DFT results

W2SSeTe2 (P3m1) | rev-vdW-DF2 | lowest optical-branch frequency at the BZ center (negative for an imaginary mode) 23.20 cm⁻¹
Mo4BCP2 (P-3m1) | DFT (PBE) | lowest optical-branch frequency at the BZ center (negative for an imaginary mode) 99.83 cm⁻¹
K2BiNbO6 (Fm-3m) | DFT (PBEsol) | lowest optical-branch frequency at the BZ center (negative for an imaginary mode) 82.97 cm⁻¹
wurtzite InP (P63mc), +1.6% uniaxial strain along [1-100], other dimensions held | DFT (PBEsol) | lowest optical-branch frequency at the BZ center (negative for an imaginary mode) 53.16 cm⁻¹
LiLaIn6 (P4/mmm), +3% axial strain in the [110] direction | DFT (PBEsol) | lowest optical-branch frequency at the BZ center (negative for an imaginary mode) 46.13 cm⁻¹
CsPbClI2 (Pmmm) | PET-OMAD-S (machine-learned potential) | lowest optical-branch frequency at the BZ center (negative for an imaginary mode) -39.79 cm⁻¹
AgAl (P-6m2), +0.8% biaxial strain in the (0001) plane | PET-MAD-S 1.6 (machine-learned potential) | lowest optical-branch frequency at the BZ center (negative for an imaginary mode) 120.7 cm⁻¹
TaWMoN3 (Amm2) | PET-MAD-S 1.6 (machine-learned potential) | lowest optical-branch frequency at the BZ center (negative for an imaginary mode) 93.85 cm⁻¹
CoAl3 (P4/mmm), biaxially strained by +0.8% in the (001) plane | DFT (LDA) | lowest optical-branch frequency at the BZ center (negative for an imaginary mode) 96.12 cm⁻¹
Fe4Ni (I4/mmm) | PET-OMat-S (machine-learned potential) | lowest optical-branch frequency at the BZ center (negative for an imaginary mode) 155.3 cm⁻¹
cesium hexafluorotitanate (Cs2TiF6) (P-3m1), biaxially strained by -1.5% in the (0001) plane | DFT (PBEsol) | lowest optical-branch frequency at the BZ center (negative for an imaginary mode) 53.12 cm⁻¹ | mean electronic dielectric constant ε∞ 2.504 | orientationally averaged refractive index in the long-wavelength limit 1.583 | birefringence n∥ − n⊥ relative to the optic axis -0.032
PdNi6 (Immm) | MEAM (force field) | lowest optical-branch frequency at the BZ center (negative for an imaginary mode) 88.85 cm⁻¹
YAl4N5 (R-3m) | PET-MAD-S 1.6 (machine-learned potential) | lowest optical-branch frequency at the BZ center (negative for an imaginary mode) 121.4 cm⁻¹
BePbAs2 (R3m) | PET-MAD-S 1.6 (machine-learned potential) | lowest optical-branch frequency at the BZ center (negative for an imaginary mode) 49.36 cm⁻¹
fluorite-type strontium fluoride, biaxially strained by +1% in the (110) plane | PET-OMat-S (machine-learned potential) | lowest optical-branch frequency at the BZ center (negative for an imaginary mode) 187.1 cm⁻¹
ordered Si0.625Ge0.375 (P-43m), at a pressure of 2 GPa | DFT (PBEsol) | lowest optical-branch frequency at the BZ center (negative for an imaginary mode) 85.04 cm⁻¹